formula & space group & case & theory & remark & result \\
\hline
rhombohedral BaCaPH & R3m, No. 160 & - & r2SCAN+rVV10 & - & crystal density 3.29 g/cc; energy above the lowest-energy combination of other phases 152 meV/atom; cohesion energy 3.53 eV per atom \\
monoclinic ordered MoTe1.5Se0.5 & Pm, No. 6 & - & HSE06 & - & calculated lowest direct bandgap 1.48 eV; calculated Eg^SOC 1.19 eV \\
triclinic Sc3ZnAl7Ge(20-1) & P-1, No. 2 & - & r2SCAN & - & vacuum work function 4.3 eV \\
orthorhombic NiPtS2(011) & Pmmm, No. 47 & non-spin-polarized & r2SCAN & - & specific surface energy 0.9 J/m2 \\
Mg2Zn2N2IBr & Pbca & (010) surface & r2SCAN+rVV10 & - & specific surface energy 0.7 J/m2 \\
La3BiTe2 & P-3m1 & (01-13) surface & r2SCAN+rVV10 & - & specific surface energy 0.7 J/m2 \\
tetragonal CrMn4Cu2Al5Si6 & P4mm, No. 99 & - & r2SCAN, with independent particles & - & imaginary part of the film's refractive index at 365 nm 2.40; thin-film refractive index (n) at λ = 365 nm 3.80 \\
VF2 & Pnma & temperature: 300 & Boltzmann equation in PET-OMat, on a structure that the potential relaxed and DFT didn't & without scattering by spins & directionally averaged lattice contribution to the thermal conductivity at room temperature (MLFF + BTE) 13.75 W/m·K; κL along the highest-κL direction (BTE, MLIP, 300 K) 26.32 W/m·K; LTC in the most thermally resistive direction at room temperature from the phonon Boltzmann equation with MLIP force constants 7.38 W/m·K; κL anisotropy (max/min) at room temperature from the phonon BTE with an ML potential 3.57; MLIP-BTE average κ_lat at room temperature with no isotope scattering 13.77 W/m·K; phonon thermal conductivity along a at room temperature from the BTE with MLIP force constants 7.54 W/m·K \\
KAl3SnP4 & P3m1 & (11-23) surface & r2SCAN+rVV10 & may be polar & specific surface energy 1.0 J/m2 \\
hexagonal NaPd3Ge2(10-10) & P6/mmm, No. 191 & - & r2SCAN & - & specific surface energy 1.0 J/m2 \\
tetragonal BeZn2SnP2Te2(001) & P-4m2, No. 115 & - & r2SCAN+rVV10 & - & specific surface energy 0.8 J/m2 \\
tetragonal Fe2Co3Al & I4/mmm, No. 139 & - & PBEsol & - & ρel-ph (T = 300 K, lowest-resistivity direction) 5.36 μΩ-cm; mean spin polarization of the phonon-limited electrical conductivity 91 %; abs(mean current spin polarization), e–ph scattering only 91 %; maximum current spin polarization in any direction (electron–phonon scattering only) 98 % \\